With r2SCAN+rVV10, we obtain for a substrate-free HfO2 film with a thickness of 8 cation layers, cut parallel to the (101) plane of the polar Pca21 crystal (polar axis c, with 1 × (Cl⁻ added on the positive face and H⁺ added on the negative face) per 36 Å² cell) (remark: not checked against measurements) a layer-resolved ECoN, cation layer 7 from the positive (P+) polar surface of 6.5 and a layer-resolved ECoN, cation layer 8 from the positive (P+) polar surface of 5.1. With r2SCAN+rVV10, we obtain for a substrate-free ZrO2 film with a thickness of 8 cation layers, cut parallel to the (011) plane of the polar Pca21 crystal (polar axis c, at +3% biaxial strain, bare, faces named by its polarization as cut) (remark: not checked against measurements; the film left that phase as it relaxed, and what it became depends on the search) a layer-resolved ECoN, cation layer 7 from the positive (P+) polar surface of 6.1 and a layer-resolved ECoN, cation layer 8 from the positive (P+) polar surface of 5.3.